First-principles data

Li6SbBi (R-3m), (0001) in-plane biaxial strain of +1%
functional: SCAN
computed band gap: 0.74 eV

Cr2SbTe (P-6m2), -1.2% biaxial strain in the (0001) plane
functional: PBEsol
atomic volume: 19.9 Å^3/atom

KBiTi2O6 (Fm-3m), at 6 GPa
functional: SevenNet-0 (machine-learned potential)
atomic volume: 11.7 Å^3/atom

SnGe5 (Imm2), (100) in-plane biaxial strain of +0.8%
functional: GFN1-xTB (tight binding)
atomic volume: 25.6 Å^3/atom

VCo2Al (Fm-3m)
functional: SevenNet-l3i5 (machine-learned potential)
remark: without LO-TO splitting
highest-frequency Γ mode without LO–TO splitting: 241 1/cm

ZrSiC2 (R3m)
functional: PBEsol
a-axis lattice constant: 3.287 Å
c lattice constant: 16.89 Å
calculated density: 4.521 g cm⁻³
mean nearest-neighbor separation: 1.971 Å
minimum distance from Zr to its nearest neighbors: 2.112 Å
distance from Zr to its farthest first-shell neighbor: 2.242 Å

β′-AgZn, (001) in-plane biaxial strain of +1%
functional: PBE
mean density of states in a window of roughly ±0.2 eV centred on EF: 0.250 states/eV per atom
avg. Fermi velocity vF: 14.01 10⁵ m/s
total energy per atom referenced to zero strain: 0.415 meV atom⁻¹
mean in-plane stress (negative in compression): 0.701 GPa

MgTaSc2 (Pmm2), at 8 GPa
functional: PET-OMat-S (machine-learned potential)
atomic volume: 19.5 Å^3/atom

TiMo3CN3 (P3m1)
functional: MS2
remark: doubtful: it includes the strain energy of another functional's geometry
ΔEf: -0.67 eV atom⁻¹

MnNbP2 (P-3m1)
functional: PBEsol
mean density of states in a window of roughly ±0.2 eV centred on EF: 0.578 states/eV per atom
avg. Fermi velocity vF: 3.026 10⁵ m/s
spin polarization near EF: -10.75 %
maximum spin magnetic moment on a single atom: 1.977 Bohr magnetons

InAl2BSb4 (R3m)
functional: PET-MAD-S 1.6 (machine-learned potential)
bulk modulus B: 53 GPa

Mn4N (Pm-3m), -2.4% biaxial strain in the (111) plane
functional: PBEsol
magnetization M: 0.33 μB/atom
measured: unstrained Mn4N (fcc, Pm-3m): saturation moment per atom = 0.228 μB

rock-salt InP (Fm-3m)
functional: PBE+D4
bulk modulus B: 83 GPa
measured: bulk modulus = 130 GPa (NaCl, high-pressure phase, extrapolated to zero pressure, ADXD)

AgNi (P3m1)
functional: MACE-MPA-0 (machine-learned potential)
lowest optical phonon frequency at Γ (imaginary shown as negative): 48.85 1/cm

SnSi2 (C2/m), under uniaxial strain of -1% in the [001] direction
functional: SCAN
mean density of states in a window of roughly ±0.4 eV centred on EF: 0.124 states/eV per atom

MgZn5O6 (Cm), under uniaxial strain of +1.2% in the [100] direction
functional: PBE+D3
harmonic mean of the directional hole effective masses: 0.591 m0

GeBiSbS4 (R3m)
functional: rev-vdW-DF2
ΔEf: -0.36 eV atom⁻¹

TiTaMoAl (F-43m)
functional: EAM (force field)
polycrystalline P-wave velocity: 4.774 km/s
shear sound speed (polycrystalline): 2.227 km/s
Debye temperature from elastic constants: 287.5 K

wolframite-type scandium orthotantalate (P2/c)
functional: PBE
mean distance d_avg of the 8 nearest atoms from the Sc site: 2.410 Å

ZrSi2C3 (P63mc)
functional: PBE
computed direct gap Eg,dir: 0.668 eV

CuBr2 (P4/mmm)
functional: PBE+D3(BJ)
avg. Fermi velocity vF: 4.649 10⁵ m/s
second-order elastic constant C11: 116.1 GPa
second-order elastic constant C12: 39.73 GPa
second-order elastic constant C13: -1.14 GPa
second-order elastic constant C33: 18.76 GPa
second-order elastic constant C44: -2.50 GPa

ZrTi3O8 (C222)
functional: PBE
remark: doubtful: it includes the strain energy of another functional's geometry
ΔEf: -3.14 eV atom⁻¹

Hf3Si3N8 (P-6)
functional: PET-OMat-S (machine-learned potential)
second-order elastic constant C44: 35.94 GPa
ν (Hill average): 0.372
polycrystalline P-wave velocity: 5.741 km/s
shear sound speed (polycrystalline): 2.590 km/s
Debye temperature from elastic constants: 363.6 K

germanium(II) sulfide (GeS), isolated sheet, in the SnS lattice
functional: LDA
computed band gap: 1.55 eV